Computed values

Within TM, tetragonal MgTiGa2 (P4/mmm) is found to have an energy of formation of -0.4 eV/atom. hexagonal YHCl2 (P6_3/mmc) (+1% uniaxial strain along [1-100]) was studied in r2SCAN+D3(BJ), where its lattice constant a equals 3.754 Å, its lattice constant c equals 12.96 Å, its density equals 3.396 g/cm³, its mean distance to the nearest neighbour equals 2.464 Å, its shortest distance from Y to its first shell of neighbours equals 2.155 Å and its longest distance from Y to its first shell of neighbours equals 2.172 Å.